Computed values

formula, case, method, remark, ω_harm (intensity-weighted mean) [cm^-1]
hydroxylated (101) face of α-cristobalite SiO2 with 4.9 OH nm⁻² present as single silanols, "band of the Si-O stretch of OH bonded to Mo and Si (mixed with the bend of OH bonded to Si; motion of the slab's own bonds; 2 modes per cell) at the reacting site after the step Mo(CO)6 → Mo(CO)5* + CO, simulation cell of 1.6 nm²", rev-vdW-DF2, such values missed their lab check in r2SCAN+rVV10; the product may have lower forms, 865